potassium aluminum fluoride (K₂AlF₆) (P3̄m1, #164)
functional: WC
min. optical phonon freq. at Γ (imag. as negative): 49.10 1/cm

calcium gallium germanide (CaGa₃Ge) (Cm, #8)
functional: PBEsol
a: 6.319 Å
unit-cell parameter b: 5.750 Å
cell length c: 5.894 Å
ρ_calc: 5.263 g cm⁻³
avg. NN distance rNN: 2.648 Å
lattice parameter β (conventional cell): 108.4 deg

Pd₇Ga intermetallic (Fm3̄m, #225)
functional: r2SCAN+SOC
density of states within about 0.2 eV of the Fermi energy: 1.267 states/eV per atom

Co6ZnGaSi4 (P6/mmm)
functional: HSE12s
magnetic moment per atom: 0.84 μB/atom

LaPdAl intermetallic (P6̄m2, #187)
functional: r²SCAN
calculated band gap Eg: 0.00 eV

Ba1 K1 O6 W1 Y1 (F4̄3m, #216)
functional: PBEsol
remark: doubtful
harmonic average of the effective mass of holes over crystal directions: 1.617 m_0

ordered InAs₀.₂Sb₀.₈ (Cm, #8)
functional: LDA
average volume per atom: 32.4 Å³ per atom

silver sodium bismuth bromide (AgNa₂BiBr₆) (R3, #146)
functional: r²SCAN
average volume per atom: 30.7 Å³ per atom

HfZr₄Ga intermetallic (P4/mmm, #123)
functional: PET-MAD-S 1.6 (machine-learned potential)
elastic constant C44: 54.46 GPa
ν (Hill average): 0.391
aggregate compressional wave velocity VP: 3.747 km/s
polycrystalline transverse sound velocity: 1.589 km/s
Debye temperature from elastic wave velocities: 191.6 K

α-AgGaO2 (R-3m), +3% uniaxial strain along [1-100], other dimensions held
functional: PET-OMAD-S+D3(BJ) (machine-learned potential)
energy difference ΔE with respect to the unstrained lattice: 7.479 meV per atom
applied uniaxial stress (σ > 0 for tension): 6.651 GPa

Nb2HfC3 (Immm)
functional: r²SCAN
density of states within about 0.2 eV of the Fermi energy: 0.292 states/eV per atom
Drude plasma energy ħω_p averaged over directions: 6.108 eV
ρ × λ (directional average): 10.32 10⁻¹⁶ Ω m²

NbW2TiC4 (Cmm2)
functional: PET-OMat-S (machine-learned potential)
polycrystalline shear modulus in the Voigt-Reuss-Hill approximation: 163.7 GPa
isotropic Young's modulus in the Voigt–Reuss–Hill (VRH) scheme: 415.6 GPa
ν (Hill average): 0.269
aggregate compressional wave velocity VP: 6.981 km/s
polycrystalline transverse sound velocity: 3.922 km/s
Debye temperature from elastic wave velocities: 586.9 K

Ca1 Cl1 Cs1 S1 (R3m, #160)
functional: optPBE-vdW
calculated Eg (direct): 3.080 eV

ordered Mg₀.₂₅Cd₀.₅Zn₀.₂₅O (R3m, #160), +1.8% shear, axes [0001] and [112̄0]
functional: MACE-MPA-0 (machine-learned potential)
remark: without LO-TO splitting
maximum zone-center phonon frequency (no LO-TO splitting): 557 1/cm

AgBC4N4 (P-43m)
functional: r2SCAN+D3(BJ)
mean high-frequency relative permittivity: 2.463
long-wavelength refractive index n∞ averaged over polarisation directions: 1.569
signed birefringence (nε − nω): 0.000

ordered RuNiGe₀.₅Si₀.₅ (P4mm, #99)
functional: PBEsol
average volume per atom: 12.4 Å³ per atom